Calculated properties

The neutral calcium vacancy in Pd₃RhCa₄ (space group P4/mmm, No. 123) (32 atoms/cell) was studied in r2SCAN, where its mean outward shift of the defect site's first shell of neighbours equals 0.046 Å and its largest shift of a host atom equals 0.311 Å. A neutral barium-on-calcium antisite in InZnCaBa (space group F4̄3m, No. 216) (32 atoms/cell) was studied in r2SCAN, where its mean outward shift of the defect site's first shell of neighbours equals 0.123 Å and its largest shift of a host atom equals 0.136 Å. The neutral iridium vacancy in IrBa₂O₆ (space group P6₃mc, No. 186) (54 atoms/cell) was studied in r2SCAN, where its mean outward shift of the defect site's first shell of neighbours equals -0.059 Å and its largest shift of a host atom equals 0.752 Å. The neutral aluminum vacancy (8-fold site) in Al₃MoSc₄ (space group I4/mmm, No. 139) (32 atoms/cell) was studied in r2SCAN, where its mean outward shift of the defect site's first shell of neighbours equals -0.080 Å and its largest shift of a host atom equals 0.082 Å. The neutral selenium vacancy (6-fold site) in Sc₃Y₃MgSe₈ (space group R3̄m, No. 166) (30 atoms/cell) was studied in r2SCAN, where its mean outward shift of the defect site's first shell of neighbours equals -0.011 Å and its largest shift of a host atom equals 0.086 Å. Within r2SCAN, a neutral zinc-on-indium antisite in In₂ZnRh₂ (space group P4/mbm, No. 127) (30 atoms/cell) is found to have a mean outward shift of the defect site's first shell of neighbours of -0.034 Å and a largest shift of a host atom of 0.077 Å. Within r2SCAN, the neutral lanthanum vacancy (site 1 of 2) in YLa₃Sb₄ (space group Cmmm, No. 65) (32 atoms/cell) is found to have a mean outward shift of the defect site's first shell of neighbours of 0.081 Å and a largest shift of a host atom of 0.100 Å. A neutral Pd-on-Al antisite in RhPdNiAl (space group F-43m) (32-atom cell) was studied in r2SCAN, where its mean outward shift of the defect site's first shell of neighbours equals 0.081 Å and its largest shift of a host atom equals 0.083 Å.